First-principles data

Compound; Symmetry; Functional; Lowest Γ-point phonon frequency excluding acoustic modes (imaginary reported as negative) [cm^-1]
ZnIn2S2Se2; #1; r²SCAN; 74.00